r²SCAN with HSE06's shift predicts that amorphous Si–Al–O–N (21.6 at.% Si, 19.1 at.% Al, 34.4 at.% O and 24.9 at.% N) (remark: a learned potential made the glass) has a calculated optical band gap (Tauc) of 5.229 eV and a refractive index (633 nm) of 1.789. HSE predicts that a substitutional P impurity at the Ta site (P_{Ta}) in amorphous Ta2O5 (remark: this method missed its lab check; a learned potential made the glass; only 3 of 6 sites gave a value) has a spread (1σ) across sites of the vertical defect level above Ev for charge +1 to 0 of 0.16 eV. r²SCAN+rVV10 gives amorphous Hf–Zr–Si–O (20 at.% Hf, 9.3 at.% Zr, 4 at.% Si and 66.7 at.% O) (remark: a learned potential made the glass) a harmonic specific heat at 100 K of 0.132 J g⁻¹ K⁻¹, a harmonic specific heat at 150 K of 0.201 J g⁻¹ K⁻¹, a harmonic specific heat at 200 K of 0.256 J g⁻¹ K⁻¹, a harmonic specific heat at 250 K of 0.297 J g⁻¹ K⁻¹, a harmonic specific heat at room temperature of 0.328 J g⁻¹ K⁻¹ and a harmonic specific heat at 400 K of 0.368 J g⁻¹ K⁻¹. r²SCAN gives amorphous GeSbTeSe (atomic ratio Ge:Sb:Te:Se = 25:25:22:28) (remark: a learned potential made the glass) an ε(0) of 29.372.